First-principles data

Crystal	Space group	System	Theory	Remark	Surface energy [J/m2]
TiWRuCu	P4mm, tetragonal	(110) surface plane, t_film = 8.8 Å	PBEsol	-	2.22
Mg3ZnO4	C2/m, monoclinic	(010) surface plane, t_film = 6.0 Å	PBEsol+D3(BJ)	doubtful: it includes the strain energy of another functional's geometry	2.80
GaAl2AsSb2	Imm2, orthorhombic	(010) surface plane, t_film = 12.7 Å	rSCAN	doubtful: it includes the strain energy of another functional's geometry	0.66
beta-GaAlO3	C2/m, monoclinic	(100) surface plane, t_film = 5.9 Å	PBE	-	0.58
HfO2	Pbca, orthorhombic	(001) surface plane, t_film = 5.1 Å	PBEsol	doubtful: it includes the strain energy of another functional's geometry	1.63
MgSiSb2	Pna21, orthorhombic	(010) surface plane, t_film = 9.0 Å	PBE+D3(BJ)	-	0.56
Hg2SSe	P3m1	(11-20) surface, 6.4 Å film	LDA	doubtful: it includes the strain energy of another functional's geometry	0.29
BaPd2SbBi	Pmm2, orthorhombic	(010) surface plane, t_film = 17.1 Å	SevenNet-0 (machine-learned potential)	-	0.43